[RPBE ΔSCF on r2SCAN+rVV10 geometries] bare TiN(100), Cl atom (in Cl3Si; bonded to Si, and to Ti of the surface; one of 2 alike) of the adsorbed product of the step SiCl3* → SiCl2* + Cl* (earlier: Si2Cl6 dissociates at its bond to SiCl3; SiCl3 = trichlorosilyl), coverage 0.86 per nm² (remark: its lab check passed, but had no case like this; the program warned about the relaxation's electronic state; the product may have lower forms): binding energy of the Cl 2p3/2 photoemission line (zero at the Fermi level, calibrated using one measured line) = 199.69 eV
[r2SCAN+rVV10] polar orthorhombic (space group No. 29) HfO2 with Ca on 3.12% of cation sites, compensating V_O on 1.56% and uncompensated V_O on 1.56% of O sites, unstressed, disorder represented by a single Hf31CaO62 quasirandom cell (remark: not checked against measurements): Hill average of the bulk modulus, KH = 219 GPa, Hill shear modulus, GH = 111 GPa
[DFT (PBEsol)] monoclinic (P21/c) Hf0.5Zr0.5O2, clamped to the polar phase's (011) plane at +1% biaxial strain, in its own lowest orientation, one quasi-random Hf16Zr16O64 cell (remark: not checked against measurements): ΔE relative to the polar Pca2_1 film = 58.9 meV per formula unit
[HSE06 ΔSCF on r2SCAN+rVV10 geometries] hydroxyl-covered anatase TiO2(001) with a terminal OH density of 4.7 × 10¹⁴ cm⁻², Ti atom (in ClHOTi; bonded to O and Cl, and to 2 O of the surface) of the adsorbed product of the step (O)2TiCl2* + H2O → (O)2TiCl(OH)* + HCl (earlier: TiCl4 binds at O-H and loses Cl as HCl, then the grafted group loses Cl as HCl to another O-H), adsorbate coverage of 0.78 per nm² (remark: its lab check passed, but had no case like this; the real surface's full reconstruction is left out; the product may have lower forms; less sure for a transition metal in a compound): Ti 2p3/2 core-level shift with respect to the substrate line = -0.65 eV